formula & space group & case & expt. & functional & result \\
\hline
tetragonal ordered AgCl₀.₇₅Br₀.₂₅ & #121 & Te_Cl (site 2 of 2), substituted fraction x = 1/12 & - & PBEsol & calculated largest Eg near the Fermi energy 0.701 eV; calculated energy gap between occupied and unoccupied states 0.000 eV \\
AuPS2 & - & neutral P vacancy in a sheet, 32-atom cell & - & N12-SX & calculated largest Eg near the Fermi energy 1.252 eV; calculated energy gap between occupied and unoccupied states 0.786 eV; net spin magnetisation per cell 1 μB; maximum local spin moment 0.278 μB \\
chalcopyrite silver indium selenide & - & Al_In, substituted fraction x = 1/8 & undoped AgInSe2 (I-42d): band gap 1.2 eV & TM & calculated largest Eg near the Fermi energy 0.336 eV; calculated energy gap between occupied and unoccupied states 0.336 eV \\
orthorhombic TlSn₂Br₅ & #69 & In_Sn, substituted fraction x = 1/8 & - & HSE06 & calculated largest Eg near the Fermi energy 1.350 eV; calculated energy gap between occupied and unoccupied states 0.981 eV; net spin magnetisation per cell 1 μB; maximum local spin moment 0.399 μB \\